Simulation summary

1,3-dimethylimidazol-2-ylidene adsorbed on W(110), with half a layer of O in threefold hollows (2×1), coverage 0.88 per nm², intact | rev-vdW-DF2 | shortest bond from adsorbate C to surface W: 2.30 Å